Calculated properties

Formula & Symmetry & System & Method & Remark & Result \\
\hline
AlTe & Fmm2 & - & r²SCAN+D3(BJ) & - & volume 32 Å³ per atom \\
orthorhombic CuNiPt10 & Imm2, orthorhombic & - & AM05 & - & computed band gap 0.0 eV \\
rhombohedral AgBrCaSe & R-3m, rhombohedral & - & DD-PBE0 & - & computed band gap 3.0 eV \\
tetragonal BaFeP2Rh & I-4m2, tetragonal & - & AM05 & - & density of states within about 0.2 eV of the Fermi level 0.455 states/eV per atom \\
ZnSnCl6 & R-3 & - & PBEsol & - & volume 23 Å³ per atom \\
rhombohedral O12SbY6 & R-3, rhombohedral & - & SevenNet-l3i5 (machine-learned potential) & - & elastic constant C44 61.94 GPa; Poisson's ratio (Hill average) 0.310; longitudinal speed of sound in a polycrystal 6.523 km/s; transverse speed of sound in a polycrystal 3.422 km/s; elastic Debye temperature 472.3 K \\
rhombohedral stannic selenide & R-3m, rhombohedral & under an applied pressure of 3 GPa & vdW-DF-cx & without LO-TO splitting & highest zone-center phonon frequency 246 cm⁻¹ \\
tetragonal Bi2KMg4Sb & P4/mmm, tetragonal & +0.8% uniaxial strain parallel to [001] & PBEsol+D3(BJ) & - & lowest optical phonon at the zone centre (negative if imaginary) 44.36 cm⁻¹ \\